Simulation summary

| Formula | Space group | Case | Theory | Remark | Formation enthalpy [eV/atom] |
|---|---|---|---|---|---|
| In6Te3Se2S | - | sheet | r²SCAN | - | -0.6 |
| orthorhombic lanthanum tantalate | - | - | PBEsol | - | -3.3 |
| beta-molybdenum ditelluride | - | 2D form, 1 layer | LDA | doubtful: it includes the strain energy of another functional's geometry | -0.2 |
| ilmenite cadmium metastannate | - | - | r²SCAN+rVV10 | doubtful: it includes the strain energy of another functional's geometry | -1.8 |
| TiPtSe2Te2 | Cm, monoclinic | 2D form, 1 layer | LDA | doubtful: it includes the strain energy of another functional's geometry | -0.6 |
| Ta2Mo2O11 | R-3m, rhombohedral | 2D form, 1 layer | PBE | doubtful: it includes the strain energy of another functional's geometry | -2.4 |
| Y2ScInN4 | I-4m2 | - | r²SCAN | - | -1.5 |
| Ti2CSi | Pmc21, orthorhombic | - | r²SCAN | - | -0.6 |
| YSc5N6 | C2/m, monoclinic | - | AM05 | doubtful: it includes the strain energy of another functional's geometry | -1.9 |
| CoAgCu2 | Pmm2, orthorhombic | - | PBEsol | - | 0.3 |
| MgCr2Se4 | Fd-3m, cubic | - | PBEsol | - | -0.7 |
| Li2Ag | R3m, rhombohedral | - | PBEsol | doubtful: it includes the strain energy of another functional's geometry | -0.1 |